Computed values

r2SCAN run on tetragonal NbMoRu in P4/nmm, no. 129 finished: lattice constant a = 3.163 Å, lattice constant c = 9.525 Å, density = 10.11 g/cm³, mean distance to the nearest neighbour = 2.639 Å